| Formula | Space group | Method | Result |
|---|---|---|---|
| monoclinic Cs2InTiBr6 | C2/m | r2SCAN+U+rVV10 shifted to the HSE06 gap | theoretical blueshift of the absorption onset from the bandgap 0.12 eV; direct absorption edge (α = 10 μm⁻¹) 3.40 eV; optical absorption coefficient for vertical transitions at a wavelength of 589 nm 0.00 per μm; photovoltaic efficiency limit of a 0.5 μm film from direct optical transitions 14.9 % |
| monoclinic Sr3BrCl5 | C2/m | r2SCAN+rVV10 | me* 0.46 m_0 |